A slab model of the (11$\bar{2}$0) surface of SrCuAs (around 8 Å in thickness, indices relative to the ordered structure's axes) was studied in DFT-LDA, where its ionization energy equals 3.55 eV.

The (010) face of monoclinic Y$_{3}$Ag$_{2}$Si$_{4}$ (C2/m, monoclinic) (6.3 Å thick film) was studied in HSE12s+SOC, where its theoretical band gap E$_{g}$ equals 0.00 eV.

A slab model of the (100) surface of HfPt$_{2}$Cu (~8 Å thick ({110} of the parent tetragonal lattice), outermost Cu replaced by Zn) was studied in optB88-vdW, where its work function Φ equals 4.87 eV.

tetragonal Mg$_{3}$Ge$_{2}$ (P4/mbm, tetragonal) was studied in DFT-LDA, where its density of states within about 0.4 eV of the Fermi energy equals 0.288 states/eV per atom.

The (11$\bar{2}$0) face of trigonal Ni$_{7}$Cu$_{2}$ (P$\bar{3}$1m, trigonal) (8.5 Å thick film) was studied in EAM (force field), where its surface energy γ equals 3.23 J m⁻².

orthorhombic NbVMo$_{2}$Se$_{6}$Te$_{2}$ (Imm2, orthorhombic) was studied in r²SCAN+D3(BJ), where its formation energy per atom equals -0.72 eV per atom.

ZrPtNi4 (F-43m) was studied in EAM (force field), where its volume equals 12.7 Å³ per atom.

Within PET-OMat-S (machine-learned potential), monoclinic AgCdGaTeSe$_{2}$ (Cc, monoclinic) is found to have a B$_{0}$ of 43 GPa.